Within DFT (LDA), polar orthorhombic (Pca21) ZrO2 with Sc on 6.25% of the cation sites and compensating vacancies on 1.56% of the O sites ((111) film at +1% biaxial strain, one quasi-random Zr30Sc2O63 cell, single domain, axis 1 the long one and 3 along the polarization as counted from fluorite) (remark: not checked against measurements) is found to have an elastic stiffness C11 of 364 GPa, an elastic stiffness C22 of 381 GPa, an elastic stiffness C33 of 380 GPa, an elastic stiffness C23 of 130 GPa, an elastic stiffness C13 of 117 GPa and an elastic stiffness C12 of 149 GPa.
polar orthorhombic (Pca21) ZrO2 with In on 6.25% of the cation sites and Nb on 6.25% of the cation sites (stress-free, one quasi-random Zr28In2Nb2O64 cell, single domain, axis 1 the long one and 3 along the polarization as counted from fluorite) was studied in hybrid DFT (HSE06) (remark: not checked against measurements), where its elastic stiffness C11 equals 309 GPa, its elastic stiffness C22 equals 390 GPa, its elastic stiffness C33 equals 384 GPa, its elastic stiffness C23 equals 127 GPa, its elastic stiffness C13 equals 85 GPa and its elastic stiffness C12 equals 119 GPa.
Within r²SCAN+rVV10, wurtzite-structure AlN containing 16.7 at.% magnesium and 16.7 at.% hafnium relative to total cations ((0001) film, -3% biaxial strain, one Al₃₂Mg₈Hf₈N₄₈ SQS, single-domain) (remark: not checked against measurements) is found to have an elastic stiffness C11 of 344 GPa, an elastic stiffness C12 of 164 GPa, an elastic stiffness C13 of 124 GPa, an elastic stiffness C33 of 311 GPa and an elastic stiffness C44 of 80 GPa.
Within DFT-PBEsol, Zr-doped wurtzite AlN with Zr on 6.25% of cation sites and charge-compensating vacancies on 2.08% of cation sites ((0001) film, -3% biaxial strain, one Al₄₄Zr₃N₄₈ SQS, single-domain) (remark: not checked against measurements) is found to have an elastic stiffness C11 of 382 GPa, an elastic stiffness C12 of 173 GPa, an elastic stiffness C13 of 122 GPa, an elastic stiffness C33 of 330 GPa and an elastic stiffness C44 of 87 GPa.
Within DFT (LDA), HfO₂:Ca (Pca2₁, 3.12% cation-site substitution, 1.56% of O sites vacant for charge balance) (film orientation (111), biaxial strain -2%, alloy model: one Hf₃₁CaO₆₃ SQS, domain state: single, tensor axes: 1 = long axis, 3 = P direction from the fluorite reference) (remark: not checked against measurements) is found to have an elastic stiffness C11 of 450 GPa, an elastic stiffness C22 of 414 GPa, an elastic stiffness C33 of 394 GPa, an elastic stiffness C23 of 145 GPa, an elastic stiffness C13 of 155 GPa and an elastic stiffness C12 of 193 GPa.
wurtzite-structure GaN containing 8.33 at.% calcium and 8.33 at.% zirconium relative to total cations ((0001) film, +2% biaxial strain, one Ga₄₀Ca₄Zr₄N₄₈ SQS, single-domain) was studied in DFT (LDA) (remark: not checked against measurements), where its elastic stiffness C11 equals 274 GPa, its elastic stiffness C12 equals 115 GPa, its elastic stiffness C13 equals 104 GPa, its elastic stiffness C33 equals 263 GPa and its elastic stiffness C44 equals 83 GPa.
Within hybrid DFT (HSE06), Pca2₁ ZrO₂ with 6.25% Ce on the cation sites (fully relaxed (zero stress), one Zr₃₀Ce₂O₆₄ SQS realization, single ferroelectric domain, Voigt axes 1 ∥ long lattice vector and 3 ∥ P counted from fluorite) (remark: not checked against measurements) is found to have an elastic stiffness C11 of 338 GPa, an elastic stiffness C22 of 398 GPa, an elastic stiffness C33 of 392 GPa, an elastic stiffness C23 of 133 GPa, an elastic stiffness C13 of 101 GPa and an elastic stiffness C12 of 133 GPa.
Within DFT (LDA), ZrO₂ (polar orthorhombic, No. 29) doped with Ba and Ta on 3.12% and 6.25% of the cation sites respectively (fully relaxed (zero stress), one Zr₂₉Ta₂BaO₆₄ SQS realization, single ferroelectric domain, Voigt axes 1 ∥ long lattice vector and 3 ∥ P counted from fluorite) (remark: not checked against measurements) is found to have an elastic stiffness C11 of 376 GPa, an elastic stiffness C22 of 373 GPa, an elastic stiffness C33 of 340 GPa, an elastic stiffness C23 of 127 GPa, an elastic stiffness C13 of 119 GPa and an elastic stiffness C12 of 158 GPa.